Simulation summary

* B4SZr3 (P-6m2, no. 187): r²SCAN rigidity modulus 181 GPa, Young's modulus E 422 GPa
* scheelite-type barium molybdate: r²SCAN+U rigidity modulus 26 GPa, Young's modulus E 68 GPa
* orthorhombic barium disilicide: r²SCAN rigidity modulus 21 GPa, Young's modulus E 51 GPa
* W3Al intermetallic (Fm-3m, no. 225): r²SCAN rigidity modulus 73 GPa, Young's modulus E 200 GPa
* C15 Laves phase BaPd2 (Fd-3m, no. 227): r²SCAN rigidity modulus 26 GPa, Young's modulus E 71 GPa
* silver niobate (Pmc21, no. 26): r²SCAN rigidity modulus 47 GPa, Young's modulus E 127 GPa
* Be6GeO8 (P-42m, no. 111): r²SCAN rigidity modulus 126 GPa, Young's modulus E 310 GPa
* Cu2MnTi2O8 (copper manganese titanium oxide) (Pmn21, no. 31): r²SCAN+U rigidity modulus 59 GPa, Young's modulus E 157 GPa